Simulation summary

The band of the Si-O stretch of OH bonded to Si (mixed with the motion of the slab's own bonds; 2 modes per cell) at the reacting site before the step O-SiH2I* + H2O → O-SiH2(OH)* + HI (earlier: SiH2I2 binds at O-H and loses I as HI) on (101)-oriented alpha-cristobalite SiO2 with 4.9 Q3 Si-OH surface sites per nm² (slab model with a cell area of 1.6 nm²) was studied in PBEsol (remark: not checked against measurements; rough, from few k-points), where its in-plane IR intensity per cell (x + y) equals 39 km/mol.

Within r²SCAN+rVV10, the band of the torsion of OH bonded to Hf (mixed with the Hf-O stretch of OH bonded to Hf; 3 modes per cell) on hydroxylated (-111)-oriented monoclinic HfO2 surface with 2.3 × 10¹⁴ terminal and 2.3 × 10¹⁴ bridging OH per cm² (slab model with a cell area of 1.3 nm²) (remark: not checked against measurements) is found to have an IR intensity per cell from the dynamic dipole normal to the surface of 19 km/mol.

The band of the W-F stretch of F bonded to Mo and W (2 modes per cell) at the reacting site after the step WF6 → WF5* + F* on pristine Mo(110) (slab model with a cell area of 1.1 nm²) was studied in PBEsol (remark: not checked against measurements; the product may have lower forms), where its IR intensity per cell from the dynamic dipole normal to the surface equals 3.7 km/mol.

The band of the Si-Cl stretch of Cl bonded to Si (mixed with the motion of the slab's own bonds; rock of SiH3 bonded to Si; one mode per cell) at the reacting site after the step SiH3Cl(g) → SiH3* + Cl* (at the two atoms of one dimer (bare Si and bare Si)) on Si (001) (2×1 phase, H-capped elsewhere) (slab model with a cell area of 2.4 nm²) was studied in PBEsol (remark: not checked against measurements; the product may have lower forms; rough, from few k-points), where its in-plane IR intensity per cell (x + y) equals 2.4 km/mol.